DFT results

Within PBEsol ΔSCF on r²SCAN+rVV10 geometries, a surface W atom (bonded to H and 10 W, and to Si of the adsorbate; 0.1 Å above the adsorbate-free surface's top heavy atom; one of 4 alike) beside reacted Si2H6 (split into 2 × SiH3 (on W)) on bare (110)-oriented tungsten surface (at a coverage of 0.88/nm²) (remark: its lab check passed, but had no case like this; other products may be lower) is found to have a binding energy of the W 4f7/2 photoemission line (zero at the Fermi level, calibrated using one measured line) of 31.09 eV and a W 4f7/2 CLS relative to the substrate component of -0.30 eV. Within r²SCAN + dilute-defect thermodynamics, Al5W (space group P6322) (0.2 at.% excess W) (remark: this method missed its lab check on diffusion in compounds; a lower path may exist; may depend on the cell's size) is found to have an effective activation energy of W interstitial diffusion along the c axis at 300 °C (formation + migration) of 6.09 eV. Within harmonic transition-state theory on RPBE//rev-vdW-DF2, MoOF$_{3}$* → MoOF$_{2}$* + F* on Mo(110) precovered with 10.7 O/nm² (surface cell area 1.12 nm²) (remark: the layer rearranges into a higher form than its reference, and a lower one may exist; an adsorbed state may be short-lived; the layer has a lower arrangement that the search missed) is found to have a log10 of the reverse rate constant in s⁻¹ at 300 °C, per site at unit coverages of 1.9. A surface Ru atom (bonded to 9 Ru, and to O and C of the adsorbate; 1.2 Å below the adsorbate-free surface's top heavy atom) beside intact adsorbed COS on 0.25 ML O(hcp)/Ru(0001)-(2×2) (at a coverage of 0.99/nm²) was studied in r²SCAN ΔSCF on r²SCAN+rVV10 geometries (remark: its lab check passed, but had no case like this; partly dissociated, with a bond stretched by over 18%; at best metastable, as a reacted form is lower), where its binding energy of the Ru 3d5/2 photoemission line (zero at the Fermi level, calibrated using one measured line) equals 279.64 eV, its Ru 3d5/2 CLS relative to the substrate component equals -0.36 eV, its initial-state contribution to the Ru 3d5/2 core-level shift relative to the substrate peak equals -0.28 eV and its relaxation contribution to the Ru 3d5/2 chemical shift with respect to the substrate peak equals -0.08 eV. Zr on Mo's site beside a vacancy of Te in free-standing monolayer 2H-MoTe2 was studied in HSE06 hybrid DFT (remark: such sites, shapes and spins missed their lab check), where its overall spin moment when the charge is +1 equals 1 Bohr magnetons, its separation between the Zr atom and its closest neighbour, Te, for q = +1 equals 2.73 angstrom, its Bader charge on Zr (q = +1) equals 1.62 e, its separation between the Zr atom and its closest neighbour, Te, for q = 0 equals 2.83 angstrom, its Bader charge on Zr (q = 0) equals 1.57 e and its overall spin moment when the charge is -1 equals 1 Bohr magnetons. The reaction GaCH3(g) + NH2* → NH(GaH(CH3))* (insertion in a surface bond) at a surface Al atom on H-passivated AlN(0001), except at the reaction site (H coverage of 3/4 monolayer, adjacent Al-H group, surface supercell of 1.00 nm²) was studied in transition-state theory on RPBE//r²SCAN+rVV10 (remark: not checked against measurements; a higher saddle may lie on the way; the surface rearranged as it relaxed), where its log10 r (r in s⁻¹ per free site), from the gas phase at 1 Torr and 1100 °C equals -0.6, its log10 r (r in s⁻¹ per free site), from the gas phase at 1 Torr and 1350 °C equals 0.0 and its log10 r (r in s⁻¹ per free site), from the gas phase at 1 Torr and 1600 °C equals 0.3. diffusion of the Co vacancy along the coincidence interface of Si-terminated CoSi2(111) with β-Si3N4(0001) (surface cell ratio 4:1, misorientation 0°, ε1 = -1.2% and ε2 = -1.2% in Si$_{3}$N$_{4}$) was studied in RPBE (remark: the same calculation in r2SCAN missed its lab check; an idealized interface), where its defect segregation energy with respect to bulk CoSi$_{2}$ (negative = bound) equals -0.76 eV. Within harmonic transition-state theory on RPBE//rev-vdW-DF2, *SiFI → *SiI + *F on C54-TiSi$_{2}$(111) (Si-terminated) is found to have a log10 k$_{fwd}$ (s⁻¹) at 200 °C of 5.0, a log10 k$_{fwd}$ (s⁻¹) at 300 °C of 6.3, a log10 k$_{fwd}$ (s⁻¹) at 400 °C of 7.3 and a log10 of the reverse rate constant in s⁻¹ at 300 °C, per site at unit coverages of 7.9. Within r²SCAN+rVV10, the reaction Ga(acac)* + 2 F* → Ga vacancy + GaF2(acac)(g) at a top Ga atom (originally bonded to 3 F and 2 O) on fluorinated beta-Ga$_{2}$O$_{3}$(010), 11.6 F/nm² (1.37 nm² surface cell) (remark: not checked against measurements; the surface is metastable, as it has a lower form) is found to have an energy required for desorption of the etch product of 4.94 eV. δ′-Al3Li (space group Pm-3m) was studied in HSE06 hybrid DFT (remark: not checked against measurements), where its A$_{FS}$ (sum of spin-up and spin-down) equals 37.0 Å⁻², its average Fermi velocity equals 14.1 ×10⁵ m/s and its density of states at the Fermi level equals 0.273 states/(eV atom). gaseous VCp⁻ (sextet, anion of: (cyclopentadienyl)vanadium) was studied in r²SCAN-D4//ωB97X-D3(BJ) (remark: a ground state's spin is unsure), where its electronic energy of the quartet relative to the sextet equals 0.32 eV. the reaction H2O* → OH* + H* on Ir(211) was studied in optB88-vdW//rev-vdW-DF2 (remark: not checked against measurements), where its reaction energy with each species adsorbed separately equals -0.72 eV.